DFT results

With DFT (PBEsol), we obtain for PbGeC2 (space group P3m1) (remark: doubtful: the gap is so narrow that the bands may be inverted) a harmonic average of the effective mass of holes over crystal directions of 0.117 m0.